Q: What does DFT (r2SCAN) give for the amorphous Al2O3/CaTa interface (remark: a learned potential made the glass)?
A: The vacuum work function of the separated metal slab is 2.798 eV and the work of separation W_sep without relaxation is 2.730 J/m^2.